When zirconium diselenide (P6<sub>3</sub>mc, No. 186) is calculated with r²SCAN+rVV10, the splitting of the top two valence bands is 0.00 eV.
We ran r²SCAN+rVV10 on PtSe2 (R-3m) and found that its splitting of the top two valence bands is 0.53 eV.
We ran r²SCAN+rVV10 on Rb<sub>3</sub>Ho<sub>3</sub>HfS<sub>8</sub> (R-3m, No. 166) and found that its splitting of the top two valence bands is 0.00 eV.
We ran r²SCAN+rVV10 on BeB2H6 (Ibam) and found that its splitting of the top two valence bands is 0.31 eV.
When Na4IrSbO6 (C2) is calculated with r²SCAN, the splitting of the top two valence bands is 0.03 eV.
When C<sub>12</sub>H<sub>10</sub>Br<sub>2</sub>N<sub>2</sub>Zn (P-1, No. 2) is calculated with r²SCAN+rVV10, the splitting of the top two valence bands is 0.01 eV.
When cubic perovskite RbPaO<sub>3</sub> is calculated with r²SCAN, the splitting of the top two valence bands is 0.00 eV.
We ran r²SCAN on monoclinic LaCrO4Br (C2/m) and found that its splitting of the top two valence bands is 0.59 eV.
When Cs2Ag2ZrSe2S2 (C2) is calculated with r²SCAN+rVV10, the splitting of the top two valence bands is 0.11 eV.
We ran r²SCAN on KCO<sub>2</sub>N<sub>5</sub> (P2<sub>1</sub>/c, No. 14) and found that its splitting of the top two valence bands is 0.00 eV.
We ran r²SCAN+rVV10 on K<sub>3</sub>Pm<sub>2</sub>TbS<sub>6</sub> (C2/m, No. 12) and found that its splitting of the top two valence bands is 0.00 eV.
We ran r²SCAN on Pb5(AsO4)3Cl (P63/m) and found that its splitting of the top two valence bands is 0.00 eV.
When LiAu<sub>3</sub>ZrTe<sub>4</sub> (P-43m, No. 215) is calculated with r²SCAN+rVV10, the splitting of the top two valence bands is 0.00 eV.
When Ba<sub>2</sub>Ca<sub>2</sub>BiSbO (I4mm, No. 107) is calculated with r²SCAN+rVV10, the splitting of the top two valence bands is 0.00 eV.
When Li<sub>2</sub>Sr<sub>5</sub>Cl<sub>12</sub> (C2/m, No. 12) is calculated with r²SCAN+rVV10, the splitting of the top two valence bands is 0.00 eV.
We ran r²SCAN on β-silver metavanadate (Cm, No. 8) and found that its splitting of the top two valence bands is 0.08 eV.
We ran r²SCAN+rVV10 on KTlPdBr6 (C2) and found that its splitting of the top two valence bands is 0.20 eV.
We ran r²SCAN+rVV10 on SrIn2Se4 (Cccm) and found that its splitting of the top two valence bands is 0.00 eV.
When Cs<sub>2</sub>Ca(CO<sub>3</sub>)<sub>2</sub> (R-3m, No. 166) is calculated with r²SCAN, the splitting of the top two valence bands is 0.17 eV.
We ran r²SCAN+rVV10 on Cs<sub>2</sub>Ni<sub>3</sub>Se<sub>4</sub> (Fmmm, No. 69) and found that its splitting of the top two valence bands is 0.22 eV.
When K4BiSc3O8 (R-3m) is calculated with r²SCAN, the splitting of the top two valence bands is 1.52 eV.
We ran r²SCAN on LiSrP (P-6m2, No. 187) and found that its splitting of the top two valence bands is 0.00 eV.
We ran r²SCAN+rVV10 on BaAg<sub>2</sub>HfS<sub>4</sub> (I222, No. 23) and found that its splitting of the top two valence bands is 1.78 eV.
When ordered Rb<sub>0.5</sub>K<sub>0.5</sub>F (R-3m, No. 166) is calculated with r²SCAN, the splitting of the top two valence bands is 0.00 eV.
We ran r²SCAN on CaBi<sub>2</sub>O<sub>4</sub> (Cm, No. 8) and found that its splitting of the top two valence bands is 0.25 eV.
When C<sub>10</sub>H<sub>16</sub>AgF<sub>6</sub>N<sub>4</sub>P (C2/c, No. 15) is calculated with r²SCAN+rVV10, the splitting of the top two valence bands is 0.62 eV.
When Hg3Se2Br2 (C2/m) is calculated with r²SCAN+rVV10, the splitting of the top two valence bands is 0.13 eV.
When C<sub>12</sub>H<sub>18</sub>Cl<sub>4</sub>N<sub>4</sub>Zn (P-1, No. 2) is calculated with r²SCAN+rVV10, the splitting of the top two valence bands is 0.07 eV.
When KHfS<sub>2</sub>F (P2<sub>1</sub>/m, No. 11) is calculated with r²SCAN, the splitting of the top two valence bands is 0.09 eV.
We ran r²SCAN on RbMgInO<sub>3</sub> (Cmcm, No. 63) and found that its splitting of the top two valence bands is 0.00 eV.
When Cs<sub>2</sub>SrP<sub>2</sub>O<sub>7</sub> (C2/c, No. 15) is calculated with r²SCAN, the splitting of the top two valence bands is 0.00 eV.
We ran r²SCAN+rVV10 on Tl<sub>2</sub>BaO<sub>2</sub> (R-3m, No. 166) and found that its splitting of the top two valence bands is 0.83 eV.